Computed values

With r2SCAN+rVV10, we obtain for MoCl5 adsorbed on bare (0001) face of cobalt (supercell area of 0.84 nm²) (remark: the adsorbed molecule has a nearly broken bond) a shortest distance from the molecule's Mo to the surface's Co of 2.64 Å, a shortest distance from the molecule's Cl to the surface's Co of 2.32 Å, an elongation of the molecule's most stretched Mo-Cl bond on adsorption of 22 % and a net Bader charge of the adsorbed molecule of -1.38 e.